MgCd3S2Te2(010) surface (Cm, no. 8), 10.9-Å-thick slab by PET-MAD-S 1.6+D3(BJ) (machine-learned potential) → surface energy 0.48 J/m²
Rh2Pt5(001) surface (C2/m, no. 12), 12.2-Å-thick slab by vdW-DF3-opt2 (remark: doubtful: it includes the strain energy of another functional's geometry) → surface energy 2.47 J/m²
Cu2Ge3O8 (C2/m), (110) surface, 9.7 Å film by HSE06 (remark: not the ground state) → surface energy 1.03 J/m²
CoCuAl(100) surface (P21/m, no. 11), 15.4-Å-thick slab by PBEsol+SOC (remark: doubtful: it includes the strain energy of another functional's geometry) → surface energy 1.94 J/m²
Zr4AsN2S (P-6m2), (11-20) surface, 6.8 Å film by PET-OMat-S (machine-learned potential) → surface energy 1.57 J/m²
SrHN(001) surface (Cmcm, no. 63), 8.1-Å-thick slab by HISS (remark: doubtful: it includes the strain energy of another functional's geometry) → surface energy 0.36 J/m²
Zr2NiP2(11-20) surface (P63/mmc, no. 194), 5.6-Å-thick slab by N12 (remark: doubtful: it includes the strain energy of another functional's geometry) → surface energy 2.15 J/m²
Ti3Ru2Pt(110) surface (P4/mmm, no. 123), 8.8-Å-thick slab by r²SCAN → surface energy 2.01 J/m²
TiPd7 (I4/mmm), (100) surface, 9.7 Å film by MEAM (force field) → surface energy 2.06 J/m²
KLiZnTe2(100) surface (C2/m, no. 12), 18.0-Å-thick slab by optB86b-vdW (remark: doubtful: it includes the strain energy of another functional's geometry) → surface energy 0.43 J/m²
HfZrGe2(010) surface (Pmc21, no. 26), 16.0-Å-thick slab by PET-OMat-S (machine-learned potential) → surface energy 1.89 J/m²
FeAlO4 (I41md), (110) surface, 8.7 Å film by PBEsol (remark: not the ground state) → surface energy 1.00 J/m²
WMo2AlN4(11-20) surface (P3m1, no. 156), 4.4-Å-thick slab by HSE06 (remark: doubtful: it includes the strain energy of another functional's geometry) → surface energy 1.32 J/m²
Nb10Mo(001) surface (C2/m, no. 12), 6.2-Å-thick slab by PBEsol → surface energy 2.70 J/m²
Cu2GeSSe2(010) surface (Imm2, no. 44), 11.5-Å-thick slab by PET-MAD-S 1.6 (machine-learned potential) → surface energy 0.27 J/m²
Sc4CNO2 (I4/mmm), (100) surface, 9.0 Å film by HSE06 (remark: doubtful: it includes the strain energy of another functional's geometry) → surface energy 1.14 J/m²
W3Mo (I4/mmm), (100) surface, 8.9 Å film by HSE06 (remark: doubtful: it includes the strain energy of another functional's geometry) → surface energy 3.69 J/m²
RuCoGaGe(110) surface (F-43m, no. 216), 10.4-Å-thick slab by HSE06 (remark: doubtful: it includes the strain energy of another functional's geometry) → surface energy 1.31 J/m²
L10 AuCu (P4/mmm), (101) surface, 6.6 Å film by SevenNet-0 (machine-learned potential) → surface energy 0.95 J/m²
PtBiSe(001) surface (P213, no. 198), 9.7-Å-thick slab by PET-MAD-S 1.6 (machine-learned potential) → surface energy 0.51 J/m²
BaLaPd2P2(11-20) surface (P-3m1, no. 164), 6.3-Å-thick slab by MACE-MPA-0 (machine-learned potential) → surface energy 1.03 J/m²
YNbN2(11-20) surface (P63/mmc, no. 194), 6.3-Å-thick slab by HISS (remark: doubtful: it includes the strain energy of another functional's geometry) → surface energy 2.46 J/m²
Fe2CoNi3(010) surface (Cmmm, no. 65), 20.9-Å-thick slab by HSE06 (remark: doubtful: it includes the strain energy of another functional's geometry) → surface energy 2.33 J/m²
CaRuNiSi2 (I-4m2), (100) surface, 4.0 Å film by r²SCAN → surface energy 1.79 J/m²
Ba3Mg4La(110) surface (P4/mmm, no. 123), 5.9-Å-thick slab by HSEsol (remark: doubtful: it includes the strain energy of another functional's geometry) → surface energy 0.53 J/m²
LaIrAs2(11-20) surface (R-3m, no. 166), 10.2-Å-thick slab by HSE06 (remark: doubtful: it includes the strain energy of another functional's geometry) → surface energy 1.25 J/m²
Ta4Ga2N(100) surface (Pbam, no. 55), 3.6-Å-thick slab by HSE12s (remark: doubtful: it includes the strain energy of another functional's geometry) → surface energy 2.64 J/m²
ZrNiAuAl(10-10) surface (P-3m1, no. 164), 11.0-Å-thick slab by HISS+SOC (remark: doubtful: it includes the strain energy of another functional's geometry) → surface energy 2.31 J/m²
Ti2NbZn3 (P4/mmm), (110) surface, 7.9 Å film by LDA (remark: doubtful: it includes the strain energy of another functional's geometry) → surface energy 2.11 J/m²
chromium diarsenide(010) surface (Cmc21, no. 36), 5.7-Å-thick slab by PBEsol (remark: doubtful) → surface energy 0.90 J/m²
Pb5S3Se2 (C2/m), (100) surface, 12.2 Å film by r²SCAN → surface energy 0.40 J/m²
ferropseudobrookite (iron dititanate), (001) surface, 20.0-Å-thick slab by PET-OMat-S (machine-learned potential) → surface energy 0.97 J/m²